Simulation summary

MACE-MPA-0 (machine-learned potential) run on monoclinic In6Hg3Hf2La [No. 12] finished: Hill shear modulus = 27.09 GPa, Young's modulus (Voigt–Reuss–Hill average) = 70.68 GPa, Poisson's ratio νH in the Hill approximation = 0.304, polycrystalline P-wave velocity = 3.042 km s⁻¹, isotropic aggregate VS = 1.613 km s⁻¹, Debye temperature derived from elastic moduli = 186.7 K
rigid-ion Morse (force field) run on MnSiO3 [R-3] finished: Hill shear modulus = 56.59 GPa, Young's modulus (Voigt–Reuss–Hill average) = 152.1 GPa, Poisson's ratio νH in the Hill approximation = 0.344
PET-OMat-S (machine-learned potential) run on cubic Na2KSb [No. 225] finished: Hill shear modulus = 11.09 GPa, Young's modulus (Voigt–Reuss–Hill average) = 27.57 GPa, stiffness matrix element C11 = 28.03 GPa, stiffness matrix element C12 = 12.80 GPa, stiffness matrix element C44 = 14.27 GPa, Poisson's ratio νH in the Hill approximation = 0.243
SevenNet-l3i5 (machine-learned potential) run on Sc3Se2P2 [C2/m] finished: Hill shear modulus = 30.12 GPa, Young's modulus (Voigt–Reuss–Hill average) = 77.42 GPa, Poisson's ratio νH in the Hill approximation = 0.285, polycrystalline P-wave velocity = 5.105 km s⁻¹, isotropic aggregate VS = 2.799 km s⁻¹, Debye temperature derived from elastic moduli = 332.1 K
HSE06 run on trigonal Bi2CoO6 [No. 162] finished: Hill shear modulus = 45.62 GPa, Young's modulus (Voigt–Reuss–Hill average) = 121.5 GPa, stiffness matrix element C11 = 240.4 GPa, stiffness matrix element C12 = 145.5 GPa, stiffness matrix element C13 = 68.97 GPa, stiffness matrix element C33 = 130.8 GPa
EAM (force field) run on tetragonal Ni3CuMo2Ti6 [No. 107] finished: Hill shear modulus = 55.22 GPa, Young's modulus (Voigt–Reuss–Hill average) = 145.6 GPa, highest zone-center phonon frequency of the computed cell = 288.5 cm^-1, Poisson's ratio νH in the Hill approximation = 0.319, polycrystalline P-wave velocity = 5.622 km s⁻¹, isotropic aggregate VS = 2.900 km s⁻¹
GGA-PBEsol run on rhombohedral InAg2KCl6 [No. 148] finished: Hill shear modulus = 6.68 GPa, Young's modulus (Voigt–Reuss–Hill average) = 17.74 GPa, stiffness matrix element C11 = 38.03 GPa, stiffness matrix element C12 = 20.76 GPa, stiffness matrix element C13 = 9.05 GPa
PET-OMAD-S (machine-learned potential) run on rhombohedral SnAg2Au2Sb [No. 160] finished: Hill shear modulus = 6.96 GPa, Young's modulus (Voigt–Reuss–Hill average) = 20.31 GPa, stiffness matrix element C11 = 83.18 GPa, stiffness matrix element C12 = 77.76 GPa, stiffness matrix element C13 = 74.69 GPa, stiffness matrix element C33 = 136.4 GPa